First-principles data

coincidence interface of Cu(111) with N-terminated TiN(111), commensurate 4:3 interface supercell, rotated 30°, TiN strained -2.4%/-2.4%
functional: r2SCAN meta-GGA
remark: an idealized interface
lowest formation energy of an interfacial Cu vacancy (against bulk Cu): 0.26 eV
lowest formation energy of an interfacial Cu interstitial (against bulk Cu): 2.95 eV